Crystal & Space group & Case & Theory & V/N [Å^3/atom] \\
\hline
ordered In0.5Al0.5Sb & P-4m2, no. 115 & +1% axial strain in the [100] direction & DFT-PBE & 33.0 \\